Simulation summary

compound	symmetry	system	method	result
BaAgAuF6	C2	[001], [010] shear strain component = +4.5%	DFT-r2SCAN	lowest zone-center optical phonon frequency (negative if imaginary) 55.16 1/cm
NiRh2Zn3	P4/mmm	-	DFT-PBEsol	lowest zone-center optical phonon frequency (negative if imaginary) 110.7 1/cm; 300 K lattice-scattering resistivity in the basal plane 5.188 μΩ·cm; ρc (phonon-limited, 300 K) 7.382 μΩ·cm; electron-phonon coupling constant λ 0.134; mean free path of electrons at 300 K 19.22 nm